{"formula": "gas-phase dissociative ionization e⁻ + AsHMe → AsH⁺ + CH3 + 2 e⁻", "xc": "CCSD(T)//ωB97X-D3(BJ)", "remark": "not checked against measurements", "thermochemical threshold at 0 K [eV]": 11.98}